First-principles data

formula  symmetry  case  functional  remark  result  observed
Nb6CN5  R32  -  PBEsol  without LO-TO splitting  maximum zone-center phonon frequency (no LO-TO splitting) 673 1/cm  -
Mn4Pd4BiSb3  P-43m  -  AM05  doubtful  average DOS within approximately ±0.4 eV of the Fermi level 0.290 states/eV per atom  -
W2CoIr3  R-3m  lattice fixed to that of Nb2CoIr3  HSE06  -  average DOS within approximately ±0.2 eV of the Fermi level 0.621 states/eV per atom; spin polarization near the Fermi level 3.11 %; largest on-site spin moment 2.074 μB  -
Si2CGe  Fmm2  -  r²SCAN  without LO-TO splitting  maximum zone-center phonon frequency (no LO-TO splitting) 694 1/cm  -
RbScF2BrCl  I4/mmm  -  PET-MAD-S 1.6 (machine-learned potential)  -  polycrystalline shear modulus in the Voigt-Reuss-Hill approximation 21.74 GPa; Young's modulus E in the Hill approximation 55.59 GPa; ω_max(Γ) of the simulation cell 560.2 1/cm; enthalpy of mixing ΔH_mix from the P4/mmm end members RbScF2Cl2 and RbScF2Br2 4.927 meV/atom; VRH Poisson's ratio 0.279; polycrystalline longitudinal sound velocity 4.686 km s⁻¹  -
La3Zn2Ga  P4/mmm  ε_biax = +0.75% in the (100) plane  r²SCAN  without LO-TO splitting  maximum zone-center phonon frequency (no LO-TO splitting) 117 1/cm  -
tetragonal hafnium(IV) oxide  -  ε_biax = +1.2% in the (100) plane  r²SCAN  doubtful: two programs disagree under PBEsol  frequency of the lowest Γ-point optical mode (negative values denote imaginary frequencies) -63.60 1/cm  -
orthorhombic iron diselenide  -  biaxially strained by +3% in the (010) plane, cell otherwise fixed  HSE06  -  calculated VBM–CBM gap 1.64 eV  unstrained FeSe2 (Pnnm): band gap = 0.9 eV